Calculated properties

amorphous SiO₂ surface at a coverage of 4.1 OH per nm², Si atom (in Cl2HSi; bonded to H and 2 Cl, and to O of the surface) of the adsorbed product of the step O-H* + SiHCl3 → O-SiHCl2* + HCl, areal coverage of 0.69 per square nanometer by HSE06 ΔSCF on r²SCAN+rVV10 geometries (remark: not checked against measurements; one small patch, and a learned potential made the glass; the surface is metastable, as it has a lower form; the product may have lower forms) -> Si 2p3/2 core-electron binding energy shift (ΔCEBE) from Si attached to H and 3 Cl in gaseous SiHCl₃ -0.48 eV
non-crystalline InGaZnO₄ formed by cooling at 3 kelvin per picosecond, In atom (bonded to 5 O; 3.42 Å from the defect) at interstitial H (charge +1; as a hydroxyl; nearest metals Zn at 2.4 Å, Zn at 2.5 Å, In at 2.6 Å, In at 2.8 Å and Ga at 3.3 Å) by r²SCAN (remark: such values missed their lab check, which had only other elements; a learned potential made the glass) -> quadrupole coupling constant C_Q of ¹¹⁵In -189 MHz, EFG tensor asymmetry 0.41